With HSE06 + spin-orbit coupling, we obtain for conduction-band electrons in Ba3Cu2Sc2O5S2 in #139 a S (300 K, doping 1e+18 cm⁻³) of -408 μV K⁻¹, a S (300 K, doping 1e+19 cm⁻³) of -216 μV K⁻¹ and a S (300 K, doping 1e+20 cm⁻³) of -65 μV K⁻¹.